Simulation summary

Q: What does PBEsol give for Se substituting for Sb in In4GaP3Sb2 (F222) (1 in 6)?
A: The calculated energy gap between occupied and unoccupied states is 0.000 eV.

Q: What does HISS give for the (111) surface of PuRh3 (Pm-3m) (9.1 Å film) (remark: doubtful: it includes the strain energy of another functional's geometry)?
A: The surface formation energy is 0.9 J m-2.

Task: estimate the r²SCAN result for VIrCoAl (F-43m, #216).
Answer: DOS within ~0.2 eV of EF 0.392 states/eV per atom, avg. Fermi velocity vF 1.772 10⁵ m/s, spin polarisation of the electronic states near the Fermi level 99.49 % and maximum spin magnetic moment on a single atom 1.547 Bohr magnetons

Task: estimate the WC result for FeNi7 (P-6m2).
Answer: DOS within ~0.4 eV of EF 1.446 states/eV per atom, spin polarisation of the electronic states near the Fermi level -58.31 % and maximum spin magnetic moment on a single atom 2.333 Bohr magnetons

Task: estimate the PBEsol result for Cu substituting for Ga (site 2 of 2) in CaGa4O7 (C2/c, #15) (site fraction 1/8).
Answer: total spin magnetic moment of the cell 2 Bohr magnetons and maximum spin magnetic moment on a single atom 0.871 Bohr magnetons

Task: estimate the r²SCAN result for the (101) surface of HfTa2Ge2 (P4/mbm) (12.5 Å film).
Answer: surface formation energy 2.4 J m-2

Q: What does PBEsol give for K4Cu2SbBi (Amm2, #38)?
A: The me* is 0.28 m_e.

Task: estimate the MACE-MPA-0 (machine-learned potential) result for a neutral O vacancy (next to 1 Ge and 2 Hf) in HfGeO4 (Cmmm) (24-atom cell, from the pure elements).
Answer: ΔEf 5.3 eV

Task: estimate the PBEsol result for Ta2W3Al6 (Amm2, #38).
Answer: DOS within ~0.4 eV of EF 0.476 states/eV per atom

Task: estimate the r2SCAN+rVV10 result for Pd3Zn2O8 (C2/m).
Answer: atomic volume 11 Å3/atom

Task: estimate the r²SCAN result for Mn substituting for Co (6-fold site) in Sc3Co2In4 (P-6, #174) (site fraction 1/6).
Answer: cell parameter a 7.771 Å, c lattice constant 3.346 Å, mean dopant-site bond length (CN = 6) 2.749 Å and volumetric strain based on volume per atom 1.661 %

Task: estimate the r2SCANh result for ordered Cd0.2Zn0.8Se0.6Te0.4 (C2, #5).
Answer: calculated band gap 1.7 eV

Q: What does HSE06 give for In substituting for Al in LaAlGe (P63/mmc) (1 in 12)?
A: The DOS within ~0.4 eV of EF is 0.296 states/eV per atom.

Task: estimate the HSE06 result for CaCuBi (P6_3mc, #186) (remark: doubtful: it includes the strain energy of another functional's geometry).
Answer: ΔHf -0.6 eV per atom

Task: estimate the TASK result for Lu substituting for Sr in SrSiO3 (Pm-3m) (1 in 8) (remark: doubtful).
Answer: total spin magnetic moment of the cell 0.399 Bohr magnetons and maximum spin magnetic moment on a single atom 0.038 Bohr magnetons

Task: estimate the MACE-MPA-0 (machine-learned potential) result for Mo substituting for Nb (next to 2 C and 4 N) in TiNb3C2N2 (I4/mmm, #139) (site fraction 1/12).
Answer: substitutional energy 1.2 eV

Task: estimate the r²SCAN result for HfWSi (Pnma, #62).
Answer: DOS within ~0.4 eV of EF 0.366 states/eV per atom

Task: estimate the HSE06 result for a (110) film of YZrZn2 (about 7 Å thick (on the ordered crystal's own axes)).
Answer: calculated band gap 0.0 eV

Q: What does AM05 give for the (010) surface of Y2PdCuAl4 (Amm2) (4.2 Å film) (remark: doubtful: it includes the strain energy of another functional's geometry)?
A: The surface formation energy is 1.7 J m-2.

Q: What does PBEsol give for F substituting for O (site 2 of 2) in BaNi2V2O8 (R-3, #148) (site fraction 1/32) (remark: doubtful)?
A: The total spin magnetic moment of the cell is 0.166 Bohr magnetons and the maximum spin magnetic moment on a single atom is 1.334 Bohr magnetons.

Q: What does r²SCAN give for the neutral N vacancy in Ga2NAs (R3m, #160) (vs. pure elements, 28 atoms/cell)?
A: The ΔEf is 0.5 eV.

Q: What does HSE06+D3(BJ) give for Cl substituting for Se (site 2 of 4) in Hf2ZrSnSe8 (P2/m, #10) (site fraction 1/16) (remark: doubtful: it includes the strain energy of another functional's geometry)?
A: The substitutional energy is -1.2 eV.

Q: What does r²SCAN give for BaPt2Al2 (I4/mmm, #139)?
A: The DOS within ~0.2 eV of EF is 0.418 states/eV per atom.

Task: estimate the HSE06 result for ordered PbSn2S1.5Se1.5(10-10) surface (P-3m1, #164) (slab thickness = 7.2 Å) (remark: doubtful: it includes the strain energy of another functional's geometry).
Answer: surface formation energy 0.2 J m-2